First-principles data

* MgZnSe$_{2}$ [P-4m2], P incorporated on the Zn sublattice, an ordered alloy: HSE06 nearest-neighbour P–Se distance, charge state 0 2.37 Å, Δr(P) from the lattice site, q = 0 1.11 Å, nearest-neighbour P–Se distance, charge state -1 2.43 Å, Δr(P) from the lattice site, q = -1 0.93 Å, nearest-neighbour P–Se distance, charge state -2 2.44 Å, Δr(P) from the lattice site, q = -2 1.63 Å
* Si(100)-(2×1), with one Cl on each dimer atom, one impact of a neutral 25 eV Ne atom, incident along the normal, on a line that passes 1.91 Å from Si 1.2 Å below the top and 0.14 Å from Si 2.5 Å below the top, slab at 0 K, depths below the host's highest atom, negative above it: r2SCAN molecular dynamics (remark: the slab is thin for this impact; one trajectory, not a mean) depth of the projectile at t = 0.8 fs -3.86 Å, depth of the projectile at t = 5 fs -3.21 Å, depth of the projectile at t = 9.3 fs -2.56 Å, depth of the projectile at t = 13.5 fs -1.91 Å, depth of the projectile at t = 17.7 fs -1.26 Å, depth of the projectile at t = 21.9 fs -0.61 Å
* Nb_4 cluster adsorbed on Rh(111), lowest flat-lying form: PBEsol shortest intracluster Nb–Nb distance 2.82 Å, shortest bond length to surface Rh 2.32 Å, total Bader charge of the cluster 2.71 e, sum of the Hirshfeld spin moments of the cluster atoms 0.6 μB, adhesion energy from a single-point free-cluster reference at the supported geometry (positive if bound) 19.12 eV
* ScAl7N8 [Cm], Pb on Al's site, an ordered alloy, on the 2a site with 4 N neighbours at a mean 1.91 Å: DD-RSH-CAM (remark: this method missed its lab check on levels) zero-phonon energy for hole capture at a centre of charge 0 3.72 eV, d$_{FC}$ (hole capture, initial charge state 0) 0.95 eV, average phonon energy for hole capture in charge state 0 65 meV, lower bound on the electron–phonon coupling strength (Huang–Rhys S) for hole capture at defect charge 0 14.6, classical hole capture barrier (q = 0) 2.02 eV, PL peak position for radiative hole capture by the 0 charge state 2.77 eV
* baddeleyite-type HfO$_{2}$, Y incorporated on the Hf sublattice complexed with Cu at an interstitial site, charge -2, atom: O with 1 Cu at 2.00 Å, 2 Hf at 2.07 to 2.12 Å and 1 Y at 2.31 Å, 2.0 Å from the defect: HSE06 ΔSCF on r2SCAN geometries (remark: such values missed their lab check) O 1s BE shift referenced to the same crystallographic site in the pristine host -0.89 eV, O 1s XPS chemical shift vs. the mean of all oxygen sites in the defect-free crystal -1.15 eV
* Ge, substitutional Pt impurity, at the measured lattice, charge 0, atom: Ge with 1 Pt at 2.38 Å and 3 Ge at 2.43 to 2.44 Å, 2.4 Å from the defect: PBEsol ΔSCF on r2SCAN geometries (remark: such values missed their lab check; the ground state's spin is unsure; one k-point can split like atoms by about 0.3 eV; less sure, as charge may have moved towards the hole) ΔE$_{B}$(Ge 2p) relative to the perfect crystal -0.57 eV
* hydroxylated (101) face of α-cristobalite SiO$_{2}$ with 4.9 OH nm⁻² present as single silanols, band of the bend of OH bonded to Hf (the lower in wavenumber of 2 such; one mode per cell) at the reacting site after the step O-Hf(NEtMe)(OH)2* + H2O → O-Hf(OH)3* + HNEtMe (earlier: Hf(NEtMe)4 binds at O-H and loses NEtMe as HNEtMe, then H2O replaces the grafted group's NEtMe with OH, releasing HNEtMe (twice)), 1.6 nm² cell: r2SCAN+rVV10 (remark: not checked against measurements; the product may have lower forms; less sure, as it couples to atoms that were held) IR band intensity per simulation cell (electric field along the surface normal) 0.8 km/mol
* Cl2 adsorbed on bare Pt(111), coverage 0.94 per nm², reacted: split into 2 × Cl (on Pt), 1 Cl-Cl bond opened: vdW-DF2 (remark: the same calculation in r2SCAN+rVV10 missed its lab check) reactive adsorption energy E$_{ads}$ vs. gas-phase adsorbate (more negative = stronger binding) -2.41 eV
* gas-phase dissociation Fe(acac)3 → Fe(acac)2 + acac, acac: acetylacetonato: ωB97M-V//ωB97X-D3(BJ) (remark: not checked against measurements) ΔE$_{diss}$(0 K) 2.08 eV
* MoSi2 [I4/mmm], O migration by the interstitial mechanism, in the fastest direction, within the (001) plane, under 1 bar of O2, as if the solution stayed dilute and no compound formed: r2SCAN + harmonic transition-state theory (remark: not checked against measurements) log10 P (permeability in atoms/m/s, T = 100 °C) -10.0, log10 P (permeability in atoms/m/s, T = 400 °C) 2.6, log10 P (permeability in atoms/m/s, T = 800 °C) 8.6
* amorphous indium zinc oxide with an atomic In:Zn ratio of 1:1, O atom (neighbours Zn at 1.94 Å (which has 4 O), Zn at 2.04 Å (4 O), In at 2.17 Å (6 O), In at 2.45 Å (4 O); 3.85 Å from the defect) at an O vacancy (charge 0; the missing O was bonded to 1 In and 2 Zn; nearest metals Zn at 1.7 Å, In at 1.8 Å, Zn at 2.3 Å, Zn at 3.4 Å and Zn at 3.5 Å), 1 eV broadening, energy scale calibrated to ZnO's measured peak: LAK with a full core hole on r2SCAN geometries (remark: not checked against measurements; a learned potential made the glass; the structure isn't a minimum in HSE06) absorption cross-section at the only O K-edge peak 0.89 Mb
* CdTe [F-43m], Na interstitial at the Te-core 30° Shockley partial dislocation, Burgers vector 1/6⟨112⟩, line along ⟨110⟩, glide plane (111), lowest core structure found, one defect per 18.5 Å of line: HSE06 on r2SCAN geometries (remark: not checked against measurements) most stable charge state at the dislocation core with the Fermi level 57% of the way up the gap 1 e, thermodynamically stable defect charge state in bulk, E$_{F}$ at 57% of the band gap above the VBM 1 e